[r2SCAN meta-GGA] α-quartz SiO2 (P3221), F on O's site next to interstitial H: (2+/0) level relative to the valence band maximum = 2.07 eV, (0/2−) level relative to the valence band maximum = 6.38 eV